HfN₄Nb₃ [P6̄m2, #187]
functional: DFT (LDA)
enthalpy of formation: -1.62 eV per atom

TiMoAlC [P63mc]
functional: DFT-PBE
remark: doubtful: it includes the strain energy of another functional's geometry
enthalpy of formation: -0.54 eV per atom

AgGaRuTi [I4̄m2, #119]
functional: DFT-PBEsol
enthalpy of formation: -0.25 eV per atom

CaCu₂ [I4/mmm, #139]
functional: DFT-r2SCAN
enthalpy of formation: 0.04 eV per atom

C₃NbTa₂ [I4/mmm, #139]
functional: RPBE
enthalpy of formation: -0.65 eV per atom

La3LuS4 [Pm-3m]
functional: DFT-PBEsol
enthalpy of formation: -2.10 eV per atom

B2 AlRu [Pm3̄m, #221]
functional: DFT-r2SCAN
enthalpy of formation: -0.72 eV per atom
measured: formation enthalpy -120 kJ/mol

AlCuPt [P3m1, #156]
functional: DFT-PBEsol
enthalpy of formation: -0.34 eV per atom

otavite (CdCO3) [R-3c]
functional: MACE-MPA-0 (machine-learned potential)
enthalpy of formation: -1.52 eV per atom
measured: formation enthalpy -752.1 kJ/mol (otavite, 298.15 K, solubility)

AgHgS [Cmcm, #63]
functional: DFT-PBEsol
enthalpy of formation: 0.12 eV per atom

CdHgS₂ [Cm, #8]
functional: DFT-PBE
remark: doubtful: it includes the strain energy of another functional's geometry
enthalpy of formation: -0.39 eV per atom

C₂HfSi [P3m1, #156]
functional: optB88-vdW
enthalpy of formation: -0.18 eV per atom

O₃SiZn [R3̄c, #167]
functional: DFT-PBE
remark: doubtful: it includes the strain energy of another functional's geometry
enthalpy of formation: -1.87 eV per atom
measured: O3SiZn (phase not stated): formation enthalpy -1260 kJ/mol (298 K)

Si₂TaV [P6̄m2, #187]
functional: DFT-PBEsol
enthalpy of formation: 0.32 eV per atom

N₄Nb₂TaTi [P4mm, #99]
functional: DFT-PBEsol
enthalpy of formation: -1.34 eV per atom

K2MgCl4 [I4/mmm]
functional: optB88-vdW
enthalpy of formation: -2.43 eV per atom

As₂Ga₂InSb [I4̄m2, #119]
functional: DFT-r2SCAN
enthalpy of formation: -0.33 eV per atom

IrZr₂ [I4/mcm, #140]
functional: r2SCAN+rVV10
remark: doubtful: it includes the strain energy of another functional's geometry
enthalpy of formation: -0.72 eV per atom

Nb₃P₄Ta [C2, #5]
functional: PET-OMAD-S (machine-learned potential)
enthalpy of formation: -1.08 eV per atom

Cd₂MgS₃ [I4̄m2, #119]
functional: DFT-PBEsol
enthalpy of formation: -0.88 eV per atom

CdS₃Zn₂ [I4̄m2, #119]
functional: PET-OMat-S (machine-learned potential)
enthalpy of formation: -0.75 eV per atom

GaGeLi [F4̄3m, #216]
functional: SCAN
enthalpy of formation: -0.29 eV per atom

CuAl2-type NiTa₂ [I4/mcm, #140]
functional: DFT-PBE
enthalpy of formation: -0.23 eV per atom

WTaC [R3m]
functional: DFT-PBE
enthalpy of formation: -0.25 eV per atom

InMgBi [P4/nmm]
functional: DFT-PBEsol
enthalpy of formation: -0.12 eV per atom

WVN2 [P-6m2]
functional: DFT-PBEsol
enthalpy of formation: -0.90 eV per atom

TaTi₂W [F4̄3m, #216]
functional: PW91
remark: doubtful: it includes the strain energy of another functional's geometry
enthalpy of formation: 0.01 eV per atom

C₂GeMo [R3m, #160]
functional: PET-MAD-S 1.6 (machine-learned potential)
enthalpy of formation: 0.53 eV per atom

PtCoNiAl3 [P4mm]
functional: DFT-r2SCAN
enthalpy of formation: -0.72 eV per atom

1T-LiS₂Ti [P3̄m1, #164]
functional: WC
enthalpy of formation: -1.67 eV per atom

SrCa3S4 [Pm-3m]
functional: DFT-PBE
enthalpy of formation: -2.14 eV per atom

zinc-blende ZnSe [F-43m]
functional: DFT-PBEsol
enthalpy of formation: -0.66 eV per atom
measured: formation enthalpy -38 kcal/mol (298 K)